When the reaction Cl* + H* → HCl(g) (recombinative desorption) at neighbouring atoms of two dimers in one row (Si-Cl and Si-H) on otherwise H-saturated Si(001)-2×1 with in-plane strain ε∥ = +3.0% (2.51 nm² simulation cell) is calculated with HSE06-D3(BJ)//r²SCAN+rVV10 (remark: not checked against measurements), the reaction energy (to the separated products) is 3.10 eV, the reaction energy (to the adsorbed products, before desorption) is 2.83 eV and the desorption energy of the gaseous product is 0.26 eV. When the gas-phase ion-pair formation e⁻ + SiFI → SiF⁺ + I⁻ + e⁻ is calculated with CCSD(T)//ωB97X-D3(BJ) (remark: not checked against measurements), the thermochemical threshold energy at 0 K is 7.44 eV. When the gas-phase dissociative ionization e⁻ + Ir(acac)(chd) → Ir(chd) + acac⁺ (rearranged) + 2 e⁻ (acac: acetylacetonato, chd: 1,3-cyclohexadiene) is calculated with ωB97M-V//ωB97X-D3(BJ) (remark: not checked against measurements), the thermochemical threshold energy at 0 K is 13.51 eV. When an O atom (neighbours Ga at 1.92 Å (which has 4 O), Zn at 2.03 Å (4 O), Zn at 2.07 Å (3 O), In at 2.12 Å (5 O); 2.48 Å from the defect) at an O vacancy (charge 0; the missing O was bonded to 2 In and 1 Zn; nearest metals Zn at 1.7 Å, In at 1.9 Å, In at 2.4 Å, Zn at 2.9 Å and Zn at 3.1 Å) in amorphous InGaZnO4 quenched at 270 K/ps is calculated with r²SCAN (remark: not checked against measurements; a learned potential made the glass; with the core hole its sign may differ), the initial-state O 1s binding-energy shift (relative to its element's mean in the defect-free film) is 0.74 eV and the initial-state O 1s binding-energy shift (relative to the same atom without the defect) is 0.59 eV. We ran r²SCAN-D4//ωB97X-D3(BJ) on gaseous RuBr3⁺ (triplet, cation of: ruthenium tribromide) (remark: the singlet is spin-contaminated, so the true gap is probably about twice this; a ground state's spin is unsure) and found that its electronic energy of the singlet relative to the triplet is 0.31 eV. When the reaction MoO2Br* + H2 → MoHO2* + HBr on amorphous Si3N4 slab with NH2 and NH densities of 4.3 and 4.3 nm⁻² bearing the N-MoO2Br* species left when MoO2Br2 reacts with N-H* and gives off HBr (surface cell area 1.16 nm², p = 10 Pa) is calculated with transition-state theory on optB88-vdW//r²SCAN+rVV10 (remark: not checked against measurements; its edge-sharing tetrahedra may be unusually reactive; one patch of a glass that a learned potential made; the adsorbed by-product has given its proton to another atom; the precursor's own reaction is doubtful; the slab has a lower form), the log10 of the reverse rate constant in s⁻¹ (250 °C) is 8.3, the Arrhenius activation energy of desorption of the gaseous product (250 °C) is 0.65 eV and the log10 of the rate constant of desorption of the gaseous product in s⁻¹ (250 °C) is 9.3. We ran RPBE on rescaled r²SCAN geometries on interstitial O in TiAl (P4/mmm) (most stable site, O next to 1 Al and 4 Ti, O taken from H2O with release of H2) (remark: not checked against measurements; run without spin, though r2SCAN would give the crystal moments) and found that its solution energy (without zero-point energy) is -0.66 eV and its solution energy (with zero-point energy from r2SCAN) is -0.87 eV. We ran a collision-limit estimate on CCSD(T)//PBE0-D3(BJ) on the gas-phase reaction GaMe3(NMe3) → GaMe3 + NMe3 (remark: not checked against measurements) and found that its log10 of an upper bound on the high-pressure rate constant in s⁻¹ (200 °C) is 8.5, its log10 of an upper bound on the high-pressure rate constant in s⁻¹ (300 °C) is 10.2 and its log10 of an upper bound on the high-pressure rate constant in s⁻¹ (400 °C) is 11.3. When tetragonal P42/nmc HfO2 with La and Ta substituting 3.12% and 3.12% of the cations, respectively (unstressed, disorder represented by a single Hf30LaTaO64 quasirandom cell) is calculated with HSE (remark: not checked against measurements; the tetragonal cell is distorted, and is tetragonal only on average), the mean optical permittivity is 4.44. When V_O in α-quartz GeO2 (P3121, No. 152) (charge +1, spin 1/2, about C1 symmetry, nucleus: Ge with 3 O at 1.76 to 1.77 Å, with the most spin) is calculated with r²SCAN on HSE06 geometries (remark: this charge is never the stable one; the isotropic part lacks core polarization), the isotropic ⁷³Ge hyperfine coupling a is -610 MHz and the axial ⁷³Ge hyperfine coupling b (A∥ = a + 2b) is -21.3 MHz. When an O atom (bonded to 3 In and 1 Zn; 2.50 Å from the defect) at an O vacancy holding one H (charge +1; as H on metal; the missing O was bonded to 2 In, 1 Ga and 1 Zn; nearest metals Ga at 1.8 Å, In at 2.1 Å, Zn at 2.5 Å, In at 2.5 Å and In at 3.6 Å) in non-crystalline In–Ga–Zn oxide with [In]:[Ga]:[Zn] = 2:3:1 is calculated with r²SCAN (remark: not checked against measurements; a learned potential made the glass; without the cell's charged background, about 0.2 eV higher per unit of positive charge; with the core hole its sign may differ), the initial-state O 1s binding-energy shift (relative to its element's mean in the defect-free film) is -0.10 eV and the initial-state O 1s binding-energy shift (relative to the same atom without the defect) is 0.11 eV. When CaZrO3 perovskite (P21/m film in (001) orientation, strained -1% along both in-plane directions) is calculated with HSE06 on r²SCAN+rVV10 geometries (remark: not checked against measurements), the calculated band gap is 5.69 eV. When the vapor-phase conversion of Ru(C6H6) into RuH(C6H6)(SiH3) via SiH4 oxidative addition is calculated with ωB97X-D3(BJ), the Hirshfeld charge on the Ru in the product is 0.25 e. We ran r²SCAN+rVV10 on rev-vdW-DF2 geometries on an ordered monolayer of the thiol C10H5F17S (R-SH → RS* + ½ H2, R = 1H,1H,2H,2H-perfluorodecyl) on bare TiN(100) (3.74 molecules per nm², 2 per cell) (remark: this kind of calculation missed its lab check; such changes were mostly too negative) and found that its change in work function on coating is 2.69 eV. When wurtzite GaN co-doped with Sr (8.33% of cation sites) and Zr (8.33% of cation sites) (stress-free, single Ga40Sr4Zr4N48 special quasirandom structure, collective polarization reversal through the hexagonal-BN-like intermediate) is calculated with r²SCAN+rVV10, the mean travel of the anions relative to the cations is 1.254 Å and the effective charge of an anion over its travel is -3.00 e. We ran HSE06 on r²SCAN geometries on the single Shockley stacking fault (1SSF) (4,2) on the (0001) plane of SiC (P63mc, No. 186) (6H stacking, Zhdanov indices ordered towards the Si face, with a fault periodicity of 45 Å) and found that its calculated band gap without the fault is 2.913 eV.